DFT results

According to HSE06 (partly with r2SCAN force constants) + T-matrix and Boltzmann transport, Sn incorporated on the P sublattice in zinc blende BP (F$\bar{4}$3m) (1×10²⁰ cm⁻³ of defects in the -1 charge state, neglecting phonon-carrier scattering) (remark: the same calculation in r2SCAN missed its lab check on dopants that give free carriers) has a mean phonon-defect scattering rate (1.5 THz) of 0.35 ns⁻¹, a mean phonon-defect scattering rate (2 THz) of 1.4 ns⁻¹, a mean phonon-defect scattering rate (3 THz) of 15 ns⁻¹, a mean phonon-defect scattering rate (4 THz) of 300 ns⁻¹, a mean phonon-defect scattering rate (6 THz) of 92 ns⁻¹ and a mean phonon-defect scattering rate (8 THz) of 89 ns⁻¹. At the r2SCAN + T-matrix and Boltzmann transport level, O incorporated on the As sublattice in zinc blende GaAs (F$\bar{4}$3m) (charge state 0, 1 unpaired spin, O displaced from the lattice site, defect density 1e20 cm⁻³) (remark: this method missed its lab check; leaves out scattering by the defect's spin or reorientation) shows a mean phonon-defect scattering rate (0.5 THz) of 0.10 ns⁻¹, a mean phonon-defect scattering rate (1 THz) of 2.6 ns⁻¹, a mean phonon-defect scattering rate (1.5 THz) of 39 ns⁻¹, a mean phonon-defect scattering rate (2 THz) of 63 ns⁻¹, a mean phonon-defect scattering rate (3 THz) of 65 ns⁻¹ and a mean phonon-defect scattering rate (4 THz) of 14 ns⁻¹. At the r2SCAN + T-matrix and Boltzmann transport level, a substitutional Er atom in cubic diamond (C) (1×10²⁰ cm⁻³ of defects in the -1 charge state, neglecting phonon-carrier scattering) (remark: this method missed its lab check on dopants that give free carriers) shows a mean phonon-defect scattering rate (4 THz) of 34 ns⁻¹, a mean phonon-defect scattering rate (6 THz) of 23 ns⁻¹, a mean phonon-defect scattering rate (8 THz) of 35 ns⁻¹, a mean phonon-defect scattering rate (12 THz) of 95 ns⁻¹, a mean phonon-defect scattering rate (16 THz) of 180 ns⁻¹ and a mean phonon-defect scattering rate (24 THz) of 140 ns⁻¹. According to r2SCAN + T-matrix and Boltzmann transport, Zr incorporated on the Sn sublattice in rutile SnO$_2$ (P4$_2$/mnm) (defect conc. 1E20/cm³, charge 0) (remark: this method missed its lab check) has a mean phonon-defect scattering rate (1.5 THz) of 0.20 ns⁻¹, a mean phonon-defect scattering rate (2 THz) of 0.86 ns⁻¹, a mean phonon-defect scattering rate (3 THz) of 40 ns⁻¹, a mean phonon-defect scattering rate (4 THz) of 18 ns⁻¹, a mean phonon-defect scattering rate (6 THz) of 13 ns⁻¹ and a mean phonon-defect scattering rate (8 THz) of 22 ns⁻¹. According to PBEsol (partly with r2SCAN force constants) + T-matrix and Boltzmann transport, N on O's site in beta-Ga2O3 (C2/m) (threefold (two tetrahedral Ga neighbors) O site, charge -1, no free-carrier scattering, 1e20 defects/cm³) (remark: the same calculation in r2SCAN missed its lab check on dopants that give free carriers; the defect's scattering is probably a little low; the longest shear waves are probably too slow) has a mean phonon-defect scattering rate (1 THz) of 0.052 ns⁻¹. According to r2SCAN + T-matrix and Boltzmann transport, Br incorporated on the N sublattice in wurtzite GaN (P6$_3$mc) (1×10²⁰ cm⁻³ of defects in the +2 charge state, neglecting phonon-carrier scattering) (remark: this method missed its lab check on dopants that give free carriers; the defect's scattering is probably a little low) has a mean phonon-defect scattering rate (1 THz) of 0.10 ns⁻¹, a mean phonon-defect scattering rate (1.5 THz) of 0.70 ns⁻¹, a mean phonon-defect scattering rate (2 THz) of 3.7 ns⁻¹, a mean phonon-defect scattering rate (3 THz) of 140 ns⁻¹, a mean phonon-defect scattering rate (4 THz) of 77 ns⁻¹ and a mean phonon-defect scattering rate (6 THz) of 90 ns⁻¹. According to r2SCAN + T-matrix and Boltzmann transport, Ti incorporated on the Si sublattice in 4H-SiC (4H polytype, quasi-cubic Si site, charge q = 0, defect density 1 × 10²⁰ cm⁻³) (remark: this method missed its lab check) has a mean phonon-defect scattering rate (2 THz) of 0.20 ns⁻¹, a mean phonon-defect scattering rate (3 THz) of 1.2 ns⁻¹, a mean phonon-defect scattering rate (4 THz) of 5.1 ns⁻¹, a mean phonon-defect scattering rate (6 THz) of 130 ns⁻¹, a mean phonon-defect scattering rate (8 THz) of 120 ns⁻¹ and a mean phonon-defect scattering rate (12 THz) of 55 ns⁻¹. At the HSE06 (partly with r2SCAN force constants) + T-matrix and Boltzmann transport level, Mn on In's site in zinc-blende InP (F-43m) (charge -1, 5 unpaired electrons, no free-carrier scattering, 1e20 defects/cm³) (remark: the same calculation in r2SCAN missed its lab check on dopants that give free carriers; the defect's scattering is probably a little low; leaves out scattering by the defect's spin or reorientation; the change in the bonds probably reaches beyond the atoms calculated) shows a mean phonon-defect scattering rate (0.5 THz) of 0.026 ns⁻¹, a mean phonon-defect scattering rate (1 THz) of 0.50 ns⁻¹, a mean phonon-defect scattering rate (1.5 THz) of 3.8 ns⁻¹, a mean phonon-defect scattering rate (2 THz) of 18 ns⁻¹ and a mean phonon-defect scattering rate (3 THz) of 38 ns⁻¹. According to PBEsol (partly with r2SCAN force constants) + T-matrix and Boltzmann transport, Zr incorporated on the Zn sublattice in Ga1 In1 O4 Zn1 (R3m) (ordered structure, +2 charge state, defect concentration 1×10²⁰ cm⁻³, electron-phonon scattering neglected) (remark: the same calculation in r2SCAN missed its lab check on dopants that give free carriers; the defect's scattering is probably a little low; the real, disordered material conducts heat much less well) has a mean phonon-defect scattering rate (0.5 THz) of 0.018 ns⁻¹, a mean phonon-defect scattering rate (1 THz) of 0.26 ns⁻¹, a mean phonon-defect scattering rate (1.5 THz) of 1.6 ns⁻¹, a mean phonon-defect scattering rate (2 THz) of 9.4 ns⁻¹, a mean phonon-defect scattering rate (3 THz) of 34 ns⁻¹ and a mean phonon-defect scattering rate (4 THz) of 31 ns⁻¹. According to r2SCAN + T-matrix and Boltzmann transport, Ge on Mg's site in MgO (Fm-3m) (charge +2, no free-carrier scattering, 1e20 defects/cm³) (remark: this method missed its lab check on dopants that give free carriers; the defect's scattering is probably a little low) has a mean phonon-defect scattering rate (2 THz) of 0.51 ns⁻¹, a mean phonon-defect scattering rate (3 THz) of 3.1 ns⁻¹, a mean phonon-defect scattering rate (4 THz) of 16 ns⁻¹, a mean phonon-defect scattering rate (6 THz) of 160 ns⁻¹, a mean phonon-defect scattering rate (8 THz) of 110 ns⁻¹ and a mean phonon-defect scattering rate (12 THz) of 130 ns⁻¹. According to r2SCAN + T-matrix and Boltzmann transport, C incorporated on the Hf sublattice in m-HfO$_2$ (q = -4, C relaxed off-site to a vacancy–interstitial-like geometry, no electron–phonon scattering, defect density 1e20 cm⁻³) (remark: this method missed its lab check on dopants that give free carriers; the defect's scattering is probably a little low; the host's anharmonic force constants fit less well than usual) has a mean phonon-defect scattering rate (1.5 THz) of 24 ns⁻¹, a mean phonon-defect scattering rate (2 THz) of 84 ns⁻¹, a mean phonon-defect scattering rate (3 THz) of 150 ns⁻¹, a mean phonon-defect scattering rate (4 THz) of 140 ns⁻¹, a mean phonon-defect scattering rate (6 THz) of 170 ns⁻¹ and a mean phonon-defect scattering rate (8 THz) of 180 ns⁻¹. According to r2SCAN + T-matrix and Boltzmann transport, B incorporated on the As sublattice in ZB InAs (1×10²⁰ cm⁻³ of defects in the -2 charge state, neglecting phonon-carrier scattering) (remark: this method missed its lab check on dopants that give free carriers; the defect's scattering is probably a little low; the host's gap nearly or wholly closes in this functional) has a mean phonon-defect scattering rate (0.5 THz) of 0.046 ns⁻¹, a mean phonon-defect scattering rate (1 THz) of 1.2 ns⁻¹, a mean phonon-defect scattering rate (1.5 THz) of 22 ns⁻¹ and a mean phonon-defect scattering rate (2 THz) of 66 ns⁻¹. At the HSE06 (partly with r2SCAN force constants) + T-matrix and Boltzmann transport level, As at an interstitial site in c-BN (1×10²⁰ cm⁻³ of defects in the -1 charge state, neglecting phonon-carrier scattering) (remark: the same calculation in r2SCAN missed its lab check on dopants that give free carriers; the defect's scattering is probably a little low; from a small supercell, whose images affect the defect strongly) shows a mean phonon-defect scattering rate (3 THz) of 1.3 ns⁻¹, a mean phonon-defect scattering rate (4 THz) of 5.0 ns⁻¹, a mean phonon-defect scattering rate (6 THz) of 57 ns⁻¹, a mean phonon-defect scattering rate (8 THz) of 560 ns⁻¹, a mean phonon-defect scattering rate (12 THz) of 270 ns⁻¹ and a mean phonon-defect scattering rate (16 THz) of 200 ns⁻¹. At the PBEsol (partly with r2SCAN force constants) + T-matrix and Boltzmann transport level, a substitutional Mg atom in diamond-cubic Ge (1×10²⁰ cm⁻³ of defects in the -2 charge state, neglecting phonon-carrier scattering) (remark: the same calculation in r2SCAN missed its lab check on dopants that give free carriers; the host's gap nearly or wholly closes in this functional; sensitive to a small gap between the defect's levels) shows a mean phonon-defect scattering rate (0.5 THz) of 0.17 ns⁻¹, a mean phonon-defect scattering rate (1 THz) of 4.2 ns⁻¹, a mean phonon-defect scattering rate (1.5 THz) of 110 ns⁻¹, a mean phonon-defect scattering rate (2 THz) of 110 ns⁻¹, a mean phonon-defect scattering rate (3 THz) of 58 ns⁻¹ and a mean phonon-defect scattering rate (4 THz) of 6.5 ns⁻¹. At the HSE06 (partly with r2SCAN force constants) + T-matrix and Boltzmann transport level, a substitutional C atom in diamond cubic Si (defect conc. 1E20/cm³, charge 0) (remark: the same calculation in r2SCAN missed its lab check) shows a mean phonon-defect scattering rate (1 THz) of 0.022 ns⁻¹, a mean phonon-defect scattering rate (1.5 THz) of 0.12 ns⁻¹, a mean phonon-defect scattering rate (2 THz) of 0.46 ns⁻¹, a mean phonon-defect scattering rate (3 THz) of 4.2 ns⁻¹, a mean phonon-defect scattering rate (4 THz) of 33 ns⁻¹ and a mean phonon-defect scattering rate (6 THz) of 120 ns⁻¹. At the PBEsol (partly with r2SCAN force constants) + T-matrix and Boltzmann transport level, O incorporated on the P sublattice in zinc blende AlP (1E20 defects/cm3 of charge -1, O relaxes away from the ideal site, phonon scattering by carriers not included) (remark: the same calculation in r2SCAN missed its lab check on dopants that give free carriers; the defect's scattering is probably a little low) shows a mean phonon-defect scattering rate (1 THz) of 0.27 ns⁻¹, a mean phonon-defect scattering rate (1.5 THz) of 1.7 ns⁻¹, a mean phonon-defect scattering rate (2 THz) of 7.8 ns⁻¹, a mean phonon-defect scattering rate (3 THz) of 74 ns⁻¹, a mean phonon-defect scattering rate (4 THz) of 100 ns⁻¹ and a mean phonon-defect scattering rate (6 THz) of 140 ns⁻¹.